Computed values

With GW (G0W0 from HSE06), we obtain for InGa₆P₃As₄ (space group No. 1) a calculated width of the largest electronic gap close to EF of 1.605 eV and a calculated energy gap between occupied and unoccupied states of 1.605 eV. Calculations on the (10-10) surface of Hf2Zr7 (space group P-62m) (7.5 Å film) with DFT-HSE06 (remark: doubtful: it includes the strain energy of another functional's geometry) yield an E_surf of 1.92 J m⁻². Calculations on a neutral S interstitial in Y3AsS2 (space group Immm) (30-atom cell, from the pure elements) with DFT-r2SCAN yield an energy of formation of 1.13 eV. Calculations on Al₂GaP₂As(0 1 0) surface (space group No. 44) (7.8 Å slab) with DFT (LDA) yield an electron affinity (EA) of 4.47 eV. Calculations on a neutral interstitial O atom (Oᵢ) in intermetallic Nb₂Cr (space group No. 139) (calculated in a cell of 27 atoms) with DFT-HSE06 yield a DOS near EF (about ±0.4 eV) of 0.691 states/eV per atom. Calculations on Pd substituting for Al in NiAs-type AlP (space group P63/mmc) (1 in 24) with DFT-HSE06 yield a DOS near EF (about ±0.4 eV) of 0.098 states/eV per atom. Calculations on the (112̄0) facet of copper indium sulfide (CuInS₂) (space group No. 160) (3.9 Å slab) with DFT-r2SCAN yield an E_surf of 0.34 J m⁻². Calculations on intermetallic FeCo₂Al₈ (space group No. 71) with MACE-MPA-0 (machine-learned potential) (remark: not the ground state; without LO-TO splitting) yield a highest phonon wavenumber at q = 0 (without LO–TO splitting) of 387 cm-1. Calculations on the (1 0 0) facet of cobalt nitride (Co₂N) (space group No. 58) (6.3 Å slab) with TASK (remark: doubtful: the average over energy may be far from the value at the Fermi level itself, and can even change the other way) yield a DOS near EF (about ±0.2 eV) of 1.007 states/eV per atom. Calculations on intermetallic BaAgBi(112̄0) surface (space group No. 187) (4.9 Å slab) with DFT-HSE06 (remark: doubtful: it includes the strain energy of another functional's geometry) yield an E_surf of 0.57 J m⁻². With PBEsol+SOC, we obtain for intermetallic IrCo₇Ni₂(1 0 0) surface (space group No. 12) (6.2 Å slab) a vacuum work function of 4.56 eV. With DFT (LDA), we obtain for titanium molybdenum carbide (Ti₄MoC₅) (space group No. 166) (remark: doubtful: it includes the strain energy of another functional's geometry) a formation enthalpy of -0.76 eV per atom. Calculations on TaNb6Co6 (space group R-3m) with DFT-HSE06 (remark: doubtful: it includes the strain energy of another functional's geometry) yield a formation enthalpy of 0.12 eV per atom. Calculations on Sn₄SeSTe₂ (space group No. 6) with RPA@r2SCAN yield a formation enthalpy of -0.36 eV per atom. With DFT-PBEsol, we obtain for the (001) surface of Pd2Ge3 (space group Pnma) (9.5 Å film) a calculated band gap Eg of 0.00 eV. With DFT-PBEsol, we obtain for a Ni-on-Co substitution (Ni_Co) (6-fold site) in CaCu5-type YCo₅ (6.67% Ni-doped) a DOS near EF (about ±0.4 eV) of 1.428 states/eV per atom, a degree of spin polarisation around EF of -65.52 %, a total magnetization of the cell of 19.52 μ_B and a largest local magnetic moment (spin contribution) of 1.485 μ_B. With vdW-DF-C09, we obtain for MgBiS₂Br(1 0 0) surface (space group No. 12) (12.6 Å slab) (remark: doubtful: it includes the strain energy of another functional's geometry) an E_surf of 0.64 J m⁻². With DFT-HSE06, we obtain for neutral antisite Ag on the Ca sublattice (Ag_Ca) (site 1 of 2) in calcium yttrium silver selenide (Ca₂YAgSe₄) (space group No. 10) (calculated in a cell of 32 atoms) a calculated energy gap between occupied and unoccupied states of 0.000 eV. With DFT-PBEsol, we obtain for BaAlGaB₂O₇ (space group No. 146) a calculated band gap Eg of 4.38 eV. With DFT-r2SCAN, we obtain for a Ti-on-W substitution (Ti_W) (site 2 of 7) in intermetallic W₁₃Cr₃ (space group No. 38) (substitution level 1/26) a DOS near EF (about ±0.4 eV) of 0.466 states/eV per atom. Calculations on YZnAsO(112̄0) surface (space group No. 166) (7.8 Å slab) with SevenNet-0 (machine-learned potential) yield an E_surf of 0.66 J m⁻². With DFT-HSE06, we obtain for Hg4Zn5CdS6Te4 (space group Cm) a calculated band gap Eg of 0.00 eV. With SCAN+rVV10, we obtain for a neutral B vacancy (V_B) in scandium rhodium boride (Sc₂Rh₆B) (space group No. 225) (36-atom host supercell, chemical potentials taken from the elemental phases) (remark: doubtful: it includes the strain energy of another functional's geometry) an energy of formation of 2.61 eV. Calculations on the (1 0 0) facet of zirconium molybdenum germanide (Zr₂MoGe₂) (space group No. 127) (10.2 Å slab) with DFT-r2SCAN yield a nearest-neighbor distance averaged over all atoms of 2.660 Å, a z_max − z_min of the slab's atomic positions of 9.077 Å and a smallest interatomic separation of 2.548 Å. Calculations on NiAu2 (space group I4/mmm) with DFT (LDA) yield a DOS near EF (about ±0.2 eV) of 0.874 states/eV per atom and an average vF of 3.548 10⁵ m/s. With DFT-PBEsol, we obtain for intermetallic Sc₅Co₄Ga(1 0 1) surface (space group No. 123) (9.2 Å slab) a nearest-neighbor distance averaged over all atoms of 2.570 Å, a z_max − z_min of the slab's atomic positions of 8.498 Å and a smallest interatomic separation of 2.438 Å. With HSE12s, we obtain for PtPd₅GeSi₂(0 1 0) surface (space group No. 38) (22.3 Å slab) (remark: doubtful: it includes the strain energy of another functional's geometry) an E_surf of 1.42 J m⁻². With PBEsol+SOC, we obtain for a Pd-on-Cu substitution (Pd_Cu) in intermetallic TiCu₂ (space group No. 227) (substitution level 1/16) a DOS near EF (about ±0.4 eV) of 1.115 states/eV per atom, a total magnetization of the cell of 13.21 μ_B, a largest local magnetic moment (spin contribution) of 1.065 μ_B and a maximum absolute site-resolved orbital moment m_orb of 0.014 μ_B. With DFT-HSE06, we obtain for a Sb-on-P substitution (Sb_P) in a sheet of AgP₂VS₆ (substitution level 1/4) (remark: not the ground state) an a-axis length of 6.148 Å, a b of 10.87 Å, a geometric thickness (center to center of the outermost atoms) of 4.925 Å, an average distance from the impurity site to the 4 nearest atoms of 2.375 Å and a ΔA_atom/A_atom of 4.161 %. Calculations on hafnium zirconium selenide (HfZr₃Se₈) (space group No. 166) with rev-vdW-DF2 yield a Hill-averaged shear modulus GH of 15.85 GPa, an E_VRH of 40.88 GPa, an elastic tensor component C11 of 109.3 GPa, an elastic tensor component C12 of 23.24 GPa, an elastic tensor component C13 of 9.46 GPa and an elastic tensor component C33 of 35.17 GPa. Calculations on the (0 0 1) facet of scandium indium nitride (Sc₂InN) (space group No. 63) (4.5 Å slab) with AM05 (remark: doubtful: it includes the strain energy of another functional's geometry) yield an E_surf of 1.20 J m⁻². With DFT-PBEsol, we obtain for intermetallic CoNi₃Cu₂(112̄0) surface (space group No. 156) (3.7 Å slab) a vacuum work function of 4.55 eV.